Calculated properties

Within PBEsol, the hafnium nickel silicide HfNiSi (No. 62) (remark: without LO-TO splitting) is found to have an ω<sub>max</sub>(Γ) of 407 cm⁻¹.
the strontium silver indium germanide SrAg<sub>2</sub>InGe (No. 44) was studied in PBEsol, where its DOS within ~0.2 eV of E<sub>F</sub> equals 0.415 states/eV per atom, its G<sub>H</sub> equals 25.41 GPa, its aggregate Young's modulus Y (VRH) equals 67.30 GPa, its VRH Poisson's ratio equals 0.324, its speed of sound (longitudinal, polycrystalline) equals 3.679 km/s and its polycrystalline shear wave velocity equals 1.877 km/s.